First-principles data

amorphous In-Ga-Zn oxide (In:Ga:Zn = 1:4:1), O atom (bonded to 1 In and 2 Ga at 1.86 to 2.18 Å), defect-free, quenched sample 8 | r2SCAN with semicore states (remark: such values missed their lab check; a learned potential made the glass; the sign means little, as η is near 1) | electric quadrupole coupling constant C_Q of the O-17 nucleus: 4.58 MHz
non-crystalline In–Ga–Zn oxide with [In]:[Ga]:[Zn] = 2:1:3, O atom (bonded to 2 In and 1 Zn; 3.79 Å from the defect) at two interstitial H from a split H2 (charge 0; as one H on metal and a hydroxyl; the metals nearest to either H are Zn at 1.7 Å, Zn at 1.8 Å, Zn at 2.2 Å, In at 2.6 Å and In at 2.8 Å) | LAK on r2SCAN geometries (remark: such values missed their lab check; a learned potential made the glass; the sign means little, as η is near 1) | electric quadrupole coupling constant C_Q of the O-17 nucleus: 4.27 MHz
a-InZnO (In:Zn = 2:1), O atom (bonded to 2 In and 2 Zn at 1.99 to 2.22 Å), defect-free, melt-quenched sample 4 | LAK on r2SCAN geometries (remark: such values missed their lab check; a learned potential made the glass) | electric quadrupole coupling constant C_Q of the O-17 nucleus: 1.88 MHz
a-InGaZnO₄ (cooling rate 3 K/ps), O atom (bonded to 2 In and 2 Zn; 2.75 Å from the defect) at an O vacancy with one H 2.2 Å away (charge -1; as H on metal; the missing O was bonded to 1 In, 1 Ga and 2 Zn; the metals nearest to the vacant site are Ga at 1.7 Å, Zn at 1.8 Å, Zn at 2.3 Å, In at 2.4 Å and Zn at 2.9 Å) | LAK on r2SCAN geometries (remark: such values missed their lab check; a learned potential made the glass; metals trap two of the electrons, and in HSE06 such forms are almost never as stable as charge +1; the sign means little, as η is near 1) | electric quadrupole coupling constant C_Q of the O-17 nucleus: -1.66 MHz
amorphous Ga-Zn oxide (Ga:Zn = 1:1), O atom (bonded to 1 Ga and 2 Zn at 1.81 to 1.90 Å), defect-free, quenched sample 3 | LAK on r2SCAN geometries (remark: such values missed their lab check; a learned potential made the glass) | electric quadrupole coupling constant C_Q of the O-17 nucleus: 4.76 MHz
amorphous In-Ga-Zn oxide (In:Ga:Zn = 1:3:6), O atom (bonded to 1 Ga and 2 Zn at 1.82 to 1.97 Å), defect-free, quenched sample 8 | LAK on r2SCAN geometries (remark: such values missed their lab check; a learned potential made the glass) | electric quadrupole coupling constant C_Q of the O-17 nucleus: 4.80 MHz
a-InGaO (In:Ga = 1:5), O atom (bonded to 1 In and 2 Ga; 3.06 Å from the defect) at an O vacancy (charge 0; the missing O was bonded to 1 In and 2 Ga; nearest metals Ga at 1.5 Å, Ga at 1.7 Å, In at 2.2 Å, Ga at 3.5 Å and Ga at 3.6 Å) | LAK on r2SCAN geometries (remark: such values missed their lab check; a learned potential made the glass) | electric quadrupole coupling constant C_Q of the O-17 nucleus: 4.98 MHz
am-Ga₂O₃, O atom (bonded to 3 Ga; 3.32 Å from the defect) at interstitial H (charge -1; as a hydroxyl; nearest metals Ga at 2.4 Å, Ga at 2.5 Å, Ga at 2.8 Å, Ga at 3.0 Å and Ga at 3.0 Å) | HSE06 on r2SCAN geometries (remark: such values missed their lab check; a learned potential made the glass; metals trap two of the electrons; includes a lasting rearrangement of the glass) | electric quadrupole coupling constant C_Q of the O-17 nucleus: 6.56 MHz
amorphous In-Zn oxide (In:Zn = 1:1), O atom (bonded to 3 In and 2 Zn at 2.06 to 2.29 Å), defect-free, quenched sample 6 | LAK on r2SCAN geometries (remark: such values missed their lab check; a learned potential made the glass) | electric quadrupole coupling constant C_Q of the O-17 nucleus: 1.06 MHz
a-InGaO (In:Ga = 1:2), O atom (bonded to 3 Ga; 2.44 Å from the defect) at interstitial H (charge -1; as H on metal; nearest metals Ga at 1.6 Å, Ga at 2.0 Å, Ga at 2.9 Å, Ga at 3.0 Å and In at 3.1 Å) | r2SCAN (remark: such values missed their lab check; a learned potential made the glass; usually not the lowest form at this charge; the sign means little, as η is near 1) | electric quadrupole coupling constant C_Q of the O-17 nucleus: -4.91 MHz | quadrupolar asymmetry parameter η_Q: 0.97
a-GaZnO (Ga:Zn = 1:5), O atom (bonded to 3 Zn; to 4 Zn without the defect; 3.49 Å from the defect) at interstitial H (charge +1; as a hydroxyl; nearest metals Zn at 2.4 Å, Zn at 2.5 Å, Zn at 2.5 Å, Zn at 2.6 Å and Zn at 2.6 Å) | LAK on r2SCAN geometries (remark: such values missed their lab check; a learned potential made the glass) | electric quadrupole coupling constant C_Q of the O-17 nucleus: 3.87 MHz
non-crystalline In–Ga–Zn oxide with [In]:[Ga]:[Zn] = 3:1:1, O atom (bonded to 2 In and 1 Ga; 3.29 Å from the defect) at interstitial H (charge -1; as a hydroxyl; nearest metals In at 2.6 Å, Zn at 2.8 Å, In at 2.8 Å, In at 2.9 Å and In at 3.0 Å) | r2SCAN (remark: such values missed their lab check; a learned potential made the glass; it may ionize in a larger cell; metals trap two of the electrons, and in HSE06 such forms are almost never as stable as charge +1; includes a lasting rearrangement of the glass) | electric quadrupole coupling constant C_Q of the O-17 nucleus: 5.28 MHz | quadrupolar asymmetry parameter η_Q: 0.10
amorphous Ga-Zn oxide (Ga:Zn = 5:1), O atom (bonded to 3 Ga; 2.82 Å from the defect) at an O vacancy holding one H (charge -1; as H on metal; the missing O was bonded to 3 Ga; nearest metals Ga at 1.6 Å, Ga at 1.7 Å, Ga at 2.1 Å, Ga at 3.2 Å and Ga at 3.6 Å) | HSE06 on r2SCAN geometries (remark: such values missed their lab check; a learned potential made the glass; metals trap two of the electrons) | electric quadrupole coupling constant C_Q of the O-17 nucleus: 6.30 MHz
amorphous In2O3, O atom (bonded to 3 In; 2.81 Å from the defect) at an O vacancy holding two H (charge 0; as two H on metals; the missing O was bonded to 3 In; nearest metals In at 2.2 Å, In at 2.3 Å, In at 2.4 Å, In at 3.2 Å and In at 3.2 Å) | HSE06 on r2SCAN geometries (remark: such values missed their lab check; a learned potential made the glass) | electric quadrupole coupling constant C_Q of the O-17 nucleus: 6.56 MHz
amorphous In-Ga-Zn oxide (In:Ga:Zn = 2:3:1), O atom (bonded to 2 In and 2 Ga; 3.81 Å from the defect) at interstitial H (charge -1; as a hydroxyl; nearest metals Ga at 2.3 Å, Ga at 2.3 Å, Ga at 2.7 Å, In at 2.8 Å and In at 2.9 Å) | LAK on r2SCAN geometries (remark: such values missed their lab check; a learned potential made the glass; metals trap two of the electrons, and in HSE06 such forms are almost never as stable as charge +1) | electric quadrupole coupling constant C_Q of the O-17 nucleus: 3.36 MHz
a-GaZnO (Ga:Zn = 2:1), O atom (bonded to 3 Ga at 1.81 to 1.88 Å), defect-free, melt-quenched sample 4 | r2SCAN with semicore states (remark: such values missed their lab check; a learned potential made the glass) | electric quadrupole coupling constant C_Q of the O-17 nucleus: 5.06 MHz
a-InZnO (In:Zn = 5:1), O atom (bonded to 3 In at 2.08 to 2.20 Å), defect-free, melt-quenched sample 7 | r2SCAN with semicore states (remark: such values missed their lab check; a learned potential made the glass) | electric quadrupole coupling constant C_Q of the O-17 nucleus: 3.34 MHz
a-InGaO (In:Ga = 1:1), O atom (bonded to 1 In and 2 Ga; 2.89 Å from the defect) at an O vacancy holding one H (charge -1; as H on metal; the missing O was bonded to 3 In and 1 Ga; nearest metals Ga at 1.5 Å, In at 2.4 Å, In at 2.4 Å, In at 2.5 Å and Ga at 3.6 Å) | LAK on r2SCAN geometries (remark: such values missed their lab check; a learned potential made the glass; it may ionize in a larger cell; metals trap two of the electrons, and in HSE06 such forms are almost never as stable as charge +1) | electric quadrupole coupling constant C_Q of the O-17 nucleus: 4.32 MHz
amorphous In-Zn oxide (In:Zn = 1:2), O atom (bonded to 1 In and 3 Zn; 2.53 Å from the defect) at interstitial H (charge -1; as H on metal; nearest metals Zn at 1.6 Å, Zn at 1.8 Å, Zn at 2.5 Å, In at 2.9 Å and Zn at 3.3 Å) | LAK on r2SCAN geometries (remark: such values missed their lab check; a learned potential made the glass; usually not the lowest form at this charge) | electric quadrupole coupling constant C_Q of the O-17 nucleus: -1.74 MHz
a-GaZnO (Ga:Zn = 1:2), O atom (bonded to 1 Ga and 3 Zn; 3.74 Å from the defect) at interstitial H (charge -1; as a hydroxyl; nearest metals Zn at 2.2 Å, Zn at 2.4 Å, Zn at 2.5 Å, Zn at 2.6 Å and Zn at 2.7 Å) | LAK on r2SCAN geometries (remark: such values missed their lab check; a learned potential made the glass; metals trap two of the electrons, and in HSE06 such forms are almost never as stable as charge +1; includes a lasting rearrangement of the glass) | electric quadrupole coupling constant C_Q of the O-17 nucleus: 2.58 MHz
non-crystalline In–Ga–Zn oxide with [In]:[Ga]:[Zn] = 3:2:1, O atom (bonded to 3 In and 1 Ga; 2.55 Å from the defect) at interstitial H (charge +1; as a hydroxyl; nearest metals Ga at 2.5 Å, In at 2.6 Å, Ga at 2.6 Å, In at 2.7 Å and In at 2.8 Å) | LAK on r2SCAN geometries (remark: such values missed their lab check; a learned potential made the glass) | electric quadrupole coupling constant C_Q of the O-17 nucleus: 2.09 MHz
amorphous In-Ga oxide (In:Ga = 2:1), O atom (bonded to 2 In and 1 Ga; 3.40 Å from the defect) at interstitial H (charge -1; as H on metal; nearest metals In at 1.8 Å, In at 2.0 Å, Ga at 2.4 Å, Ga at 3.3 Å and Ga at 3.6 Å) | HSE06 on r2SCAN geometries (remark: such values missed their lab check; a learned potential made the glass; usually not the lowest form at this charge) | electric quadrupole coupling constant C_Q of the O-17 nucleus: 5.32 MHz
amorphous In-Ga-Zn oxide (In:Ga:Zn = 1:3:2), O atom (bonded to 2 Ga and 2 Zn; 3.88 Å from the defect) at interstitial H (charge +1; as a hydroxyl; nearest metals Ga at 2.3 Å, Ga at 2.4 Å, Zn at 2.5 Å, Zn at 2.9 Å and Ga at 3.1 Å) | r2SCAN (remark: such values missed their lab check; a learned potential made the glass; includes a lasting rearrangement of the glass) | electric quadrupole coupling constant C_Q of the O-17 nucleus: 3.08 MHz | quadrupolar asymmetry parameter η_Q: 0.24
non-crystalline In–Ga–Zn oxide with [In]:[Ga]:[Zn] = 1:2:1, O atom (bonded to 2 Ga at 1.79 to 1.87 Å), defect-free, melt-quenched sample 5 | r2SCAN with semicore states (remark: such values missed their lab check; a learned potential made the glass) | electric quadrupole coupling constant C_Q of the O-17 nucleus: -5.42 MHz
a-InGaO (In:Ga = 3:1), O atom (bonded to 3 In and 1 Ga; 3.21 Å from the defect) at an O vacancy (charge +2; the missing O was bonded to 3 In; nearest metals In at 2.4 Å, In at 2.6 Å, In at 2.8 Å, In at 2.8 Å and Ga at 2.9 Å) | HSE06 on r2SCAN geometries (remark: such values missed their lab check; a learned potential made the glass) | electric quadrupole coupling constant C_Q of the O-17 nucleus: -2.32 MHz
non-crystalline In–Ga–Zn oxide with [In]:[Ga]:[Zn] = 10:1:1, O atom (bonded to 3 In and 1 Ga; 2.94 Å from the defect) at an O vacancy holding two H (charge 0; as two H on metals; the missing O was bonded to 3 In and 1 Ga; nearest metals Ga at 1.8 Å, In at 2.3 Å, In at 2.4 Å, In at 2.5 Å and In at 3.6 Å) | LAK on r2SCAN geometries (remark: such values missed their lab check; a learned potential made the glass; includes a lasting rearrangement of the glass) | electric quadrupole coupling constant C_Q of the O-17 nucleus: -2.45 MHz
non-crystalline In–Ga–Zn oxide with [In]:[Ga]:[Zn] = 1:1:2, O atom (bonded to 3 In and 1 Zn; 2.68 Å from the defect) at interstitial H (charge -1; as a hydroxyl; nearest metals Zn at 2.4 Å, In at 2.6 Å, In at 2.7 Å, Ga at 2.9 Å and Zn at 2.9 Å) | HSE06 on r2SCAN geometries (remark: such values missed their lab check; a learned potential made the glass; it may ionize in a larger cell; metals trap two of the electrons, and in HSE06 such forms are almost never as stable as charge +1; includes a lasting rearrangement of the glass; the sign means little, as η is near 1) | electric quadrupole coupling constant C_Q of the O-17 nucleus: 1.52 MHz
non-crystalline In–Ga–Zn oxide with [In]:[Ga]:[Zn] = 5:1:6, O atom (bonded to 2 In and 2 Zn; 3.53 Å from the defect) at an O vacancy holding two H (charge +2; as one H on metal and a hydroxyl; the missing O was bonded to 4 Zn; nearest metals Zn at 1.9 Å, Zn at 1.9 Å, Zn at 2.0 Å, Zn at 2.0 Å and Ga at 3.6 Å) | r2SCAN (remark: such values missed their lab check; a learned potential made the glass) | electric quadrupole coupling constant C_Q of the O-17 nucleus: -1.84 MHz | quadrupolar asymmetry parameter η_Q: 0.34
amorphous In-Ga-Zn oxide (In:Ga:Zn = 4:1:1), O atom (bonded to 3 In; 3.08 Å from the defect) at an O vacancy with one H 3.7 Å away (charge -1; as H on metal; the missing O was bonded to 4 In; the metals nearest to the vacant site are Ga at 1.7 Å, In at 1.7 Å, In at 1.8 Å, In at 3.2 Å and Zn at 3.6 Å) | r2SCAN (remark: such values missed their lab check; a learned potential made the glass; it may ionize in a larger cell; metals trap two of the electrons, and in HSE06 such forms are almost never as stable as charge +1) | electric quadrupole coupling constant C_Q of the O-17 nucleus: 4.25 MHz | quadrupolar asymmetry parameter η_Q: 0.25